Calculated properties

1. Al1 Ir2 Zn1 (space group Pm-3m): r2SCAN E − E(Fm-3m ordering) -7.101 meV per atom
2. Ba2 Ge1 O6 Zr1 (space group P4/mmm), P4/mmm order with 33% unlike pairs: r2SCAN E − E(Fm-3m ordering) 54.49 meV per atom
3. Co2 Fe1 Si1 (space group Pm-3m): r2SCAN (remark: doubtful: it includes the strain energy of another functional's geometry) E − E(Fm-3m ordering) 85.40 meV per atom
4. Au1 In1 Ni2 (space group Pm-3m): LAK (remark: doubtful: it includes the strain energy of another functional's geometry) E − E(Fm-3m ordering) 29.39 meV per atom
5. Co2 Ge1 Ti1 (space group P42/mmc): r²SCAN+rVV10 (remark: doubtful: it includes the strain energy of another functional's geometry) E − E(Fm-3m ordering) 217.7 meV per atom
6. Ge1 Ni6 Si1 (space group P4/mmm), P4/mmm order with 67% unlike pairs: r2SCAN E − E(Fm-3m ordering) -3.770 meV per atom
7. Bi2 Hg1 Sn1 (space group Pm-3m): HISS (remark: doubtful: it includes the strain energy of another functional's geometry) E − E(Fm-3m ordering) 3.169 meV per atom
8. Ba2 Fe1 O6 Ru1 (space group P4/mmm), P4/mmm order with 67% unlike pairs: PET-OMat-S (machine-learned potential) E − E(Fm-3m ordering) 21.45 meV per atom